DFT results

With rev-vdW-DF2, we obtain for the reaction SiH3N(CH3)2* → N(CH3)2* + SiH3* on Ni/Si-terminated NiSi(111) precovered with 1.9 (EtCp) per nm² (1.54 nm² of surface per periodic cell) (remark: this method missed its lab check on clean surfaces' barriers; any barrier to entering the layer is left out) an Ea,app (from the gas-phase reactant) of -0.47 eV.
With r2SCAN+rVV10 on rescaled rev-vdW-DF2 geometries, we obtain for Rh in place of one N atom in the top plane of the TiN(100) surface (Rh relaxes off the site) (remark: the same calculation in rev-vdW-DF2 missed its lab check on pure metals) a replacement energy of N by Rh, with solid Rh as the Rh source and gaseous NH₃ minus 3/2 H₂ as the N reservoir of 2.42 eV and a seg. energy (ref. like site at depth 4.3 Å, negative favors this site) of -3.97 eV.
Calculations on the reaction Rh(acac)(cod)* → Rh(cyclo[CH2CH2CHCHCH2CHCHCH])(acac)* + H* on Rh(111) precovered with 7.6 O per nm² (1.57 nm² cell, acac: acetylacetonate, cod: 1,5-cyclooctadiene) with r2SCAN+rVV10//rev-vdW-DF2 (remark: the same calculation in rev-vdW-DF2 missed its lab check on clean surfaces' barriers; the layer rearranges into a higher form than its reference, and a lower one may exist; the layer has a lower arrangement that the search missed; the search may have missed a lower arrangement of the layer; the slab's lower magnetic state isn't used) yield a transition-state energy relative to the adsorbed reactant of 1.69 eV.
Calculations on Pt on Ta's site in amorphous Ta75Si25 (mean over sites) with r²SCAN (remark: a learned potential made the glass) yield an atoms-in-molecules (AIM) charge on Pt of -1.82 e, an atoms-in-molecules (AIM) volume of Pt of 21.5 Å3, a local magnetic moment of Pt of 0 Bohr magnetons and a shortest interatomic distance from Pt of 2.39 Å.
With RPBE//rev-vdW-DF2, we obtain for the reaction SiCl4* → SiCl3* + Cl* on Si-terminated tetragonal MoSi2(112) precovered with 2.4 (CH3)3CN per nm² (1.65 nm² cell) (remark: the barrier may be too high, as the path starts above the reactants' lowest state; the surface itself rearranges; the layer rearranges into a higher form than its reference, and a lower one may exist; the barrier may be too low, as DFT didn't follow the whole path) an Ea,app (from the gas-phase reactant) of 2.18 eV.
Calculations on Pt replacing Cd in greenockite (CdS) with HSE06 yield a maximum stable charge state of 1 e and a lowest stable defect charge state of -1 e.
With HSE06, we obtain for H_i near the SiO₂/Si-strained Si₀.₅Ge₀.₅(001) interface (d = 0.9 Å from interface 2 into a-SiO₂, bonding: 1 O (q = +1), 1 Si (q = -1)) (remark: one site in one model; its rebonding leaves an atom further out short of a bond; this method missed its lab check) a spacing of the (q/q−1) and (q+1/q) charge transition levels, U_eff = ε(q/q−1) − ε(q+1/q), at q = 0 of 0.10 eV.
With PBEsol ΔSCF on r2SCAN geometries, we obtain for a pair made of P replacing Si and F replacing O in zircon-type HfSiO₄ (charge 0, atom: Hf with 7 O at 2.10 to 2.26 Å and 1 F at 2.20 Å, 2.2 Å from the defect) (remark: such values missed their lab check, which had only other elements; the frozen core may make Hf's shifts 10 to 20% too large) a Hf 4f core-level shift relative to the perfect crystal of 0.10 eV.